DFT results

formula & space group & system & method & remark & result \\
\hline
Mo(C$_{6}$H$_{6}$)$_{2}$/β-Si$_{3}$N$_{4}$(0001) adsorption system with site densities of 6.0 per nm² for NH$_{2}$ and 6.0 per nm² for NH & - & adsorbed without dissociation, 0.67/nm² & RPBE-D3//r2SCAN+rVV10 & not checked against measurements & adsorption energy (negative if bound) -0.62 eV \\
AlCu & C2/m & (110) face, outer planes as cut: Cu/Cu/Al/Cu at depths of 0.0/0.4/0.6/1.0 Å, axes: 12.1 × 4.1 × 6.9 Å & optB88-vdW//rev-vdW-DF2 & not checked against measurements & workfunction 4.64 eV \\
the aqueous cleavage of the Si-N bond of Si(NH2)3-NHSi(OH)3 (a cluster model of silicon nitride) by water & - & 3 further explicit waters, in pure water, an alternative to the lowest path found, associative path & r2SCAN-D4/SMD//B3LYP-D4 & this method missed its lab check; ωB97M-V's Si-N barriers are far below those from measured etch rates & overall free-energy barrier ΔG‡ (25 °C, largest climb from the reactants or any earlier minimum) 49.2 kJ/mol \\
(2×1)-reconstructed Si$_{0.5}$Ge$_{0.5}$(100) surface with every dimer atom capped by a single Cl, after adsorbing 6.5 × 10¹⁴ O atoms/cm² & - & simulation cell with a 1.23 nm² cross-section parallel to the surface & r2SCAN+rVV10 & a rebuilt layer, which a real surface needn't reach; one random arrangement of the alloy & ⟨q$_{Bader}$⟩, added O, CN_Si = 2 -1.68 e; d(O-Si), mean for added O bonded to 2 Si 1.631 Å \\
diamond cubic Si & Fd-3m & interstitial Au, charge 0, spin 1/2, about Td symmetry, nucleus: Si with 4 Si at 2.34 to 2.35 Å, 4.83 Å from the atom with the most spin, mean of 4 alike & HSE06 & this charge is never the stable one; probably depends on the cell's size; the isotropic part lacks core polarization & ²⁹Si Fermi contact term -69.9 MHz; ²⁹Si anisotropic hyperfine parameter b (with A∥ = a + 2b) -3.74 MHz \\
gas-phase dissociative electron attachment e⁻ + Ga(acac)3 → Ga(acac)2⁻ (rearranged) + acac & - & acac: acetylacetonato & PBE0-D3(BJ)//ωB97X-D3(BJ) & not checked against measurements & thermochemical reaction threshold ΔE(0 K) 2.32 eV \\
SO$_{2}$ on Ru(0001) with one hcp-hollow O per four surface Ru atoms in a (2×2) arrangement & - & adsorbed without dissociation, 0.99/nm² & r2SCAN+rVV10 & not checked against measurements & adsorption energy (negative if bound) -2.09 eV \\
cluster of 4 copper atoms on the (0001) face of α-Al$_{2}$O$_{3}$ fluorinated with 15.3 bridging fluorine atoms per square nanometer & - & most stable configuration found, no reaction with the surface & rev-vdW-DF2 & the same calculation in r2SCAN+rVV10 missed its lab check & energy gain per atom on clustering of isolated adatoms (positive if clustering is favourable) 1.54 eV; energy cost of splitting off one atom as an isolated adatom 2.54 eV; excess energy per atom relative to the bulk metal 1.96 eV; binding energy per atom relative to free atoms (positive = bound) 1.64 eV; fragmentation energy into adsorbed clusters of 2 and 2 atoms 1.68 eV \\
the aqueous equilibrium C5H12NO2S⁺ ⇌ C5H11NO2S + H⁺ & - & ligand, in any protonation state: L-methioninate & PBE0-D3(BJ)/SMD//B3LYP-D4 with no outer waters and a literature proton hydration energy & the same calculation in ωB97M-V/SMD missed its lab check; the method's mean absolute error on like measurements is 3.8 log units & acid dissociation constant (pKa) at 25 °C 3.2 \\
bare NiAl(110) surface & - & surface Ni atom (bonded to 6 Al and 4 Ni, and to Br of the adsorbate; 0.2 Å below the adsorbate-free surface's top heavy atom; one of 2 alike) beside reacted SiBr4 (split into Br3Si (on Al and Ni) and Br (on Al and Ni)), θ = 1.08 nm⁻² & PBEsol ΔSCF on r2SCAN+rVV10 geometries & its lab check passed, but had no case like this; other products may be lower & Ni 2p3/2 binding energy (referenced to the Fermi level, calibrated to one measured line) 852.52 eV; nickel 2p3/2 core-electron binding energy shift (ΔCEBE) from the same level in the substrate -0.35 eV \\
Mo native oxide (a-MoO$_{3}$ model, OH density 4.1 nm⁻²) versus a-SiO$_{2}$ (OH density 4.1 nm⁻²) & - & initial uptake of MoCl5 with no inhibitor, precursor partial pressure 10 Pa & transition-state theory on rev-vdW-DF2//r2SCAN+rVV10 (no better than guessing on published processes) & this method missed its lab check on sticking probabilities; first steps on ideal surfaces, not a film's selectivity; one patch of a glass that a learned potential made; the limits are for a further step that takes 1 s or no time; the slab has a lower form; this approach missed its lab check on selectivity; uptake on SiO2 may be too low; uptake on oxidised Mo is rough & lower bound on log₁₀(r_Mo,ox/r_SiO$_{2}$) for oxidized Mo at 250 °C -1.5; lower bound on log₁₀(r_Mo,ox/r_SiO$_{2}$) for oxidized Mo at 400 °C -1.1; lower bound on log₁₀(r_Mo,ox/r_SiO$_{2}$) for oxidized Mo at 550 °C -0.9; upper limit of log10 of the uptake rate on oxidised Mo over that on SiO$_{2}$ at 250 °C 1.9; upper limit of log10 of the uptake rate on oxidised Mo over that on SiO$_{2}$ at 400 °C 2.2; upper limit of log10 of the uptake rate on oxidised Mo over that on SiO$_{2}$ at 550 °C 2.0 \\
adsorbed H$_{2}$O + adsorbed I → adsorbed HI + adsorbed OH on Al-terminated θ-CuAl$_{2}$(001) & - & - & RPBE//rev-vdW-DF2 & - & activation energy relative to the separately adsorbed reactants 0.83 eV \\
H$_{3}$PO$_{4}$-assisted hydrolysis of the Si–N bond of Si(OH)$_{2}$-NH in the Si(OH)$_{2}$NH(SiH$_{2}$NH)$_{2}$ ring (a silicon nitride cluster model) in aqueous solution & - & plus 3 explicit H2O, etchant conc. 1 M, proceeding associatively & ωB97M-V/SMD//B3LYP-D4 & this method missed its lab check & fourth transition-state free energy with respect to infinitely separated reactants (silicon–nitrogen bond cleavage, 25 °C) 31.8 kJ/mol; ΔG(separated reactants → product complex) at 25 °C -28.2 kJ/mol \\
substoichiometric polar Pca2_1 ZrO$_{2}$ with uncompensated oxygen vacancies occupying 1.56% of the O sublattice & - & Zr$_{32}$O$_{63}$ supercell, 0% biaxial strain in the (001) film plane, monodomain, long axis in direction 1 and fluorite-referenced polarization in direction 3 & r2SCAN & not checked against measurements & out-of-plane d$_{33}$,f of a substrate-clamped film -4.55 pm/V \\
HF adsorbed on amorphous SiO2 with 4.1 OH per nm² & - & coverage 0.69 per nm², intact & RPBE-D3//r2SCAN+rVV10 & the same calculation in r2SCAN+rVV10 missed its lab check; one small patch, and a learned potential made the glass; the surface is metastable, as it has a lower form & adsorption energy (negative if bound) -0.60 eV \\
gas-phase dissociative ionization e⁻ + SiF3(dmp) → SiF2(dmp) + F⁺ + 2 e⁻ & - & dmp: 3-dimethylaminopropyl & r2SCAN-D4//ωB97X-D3(BJ) & not checked against measurements & thermochemical reaction threshold ΔE(0 K) 24.20 eV \\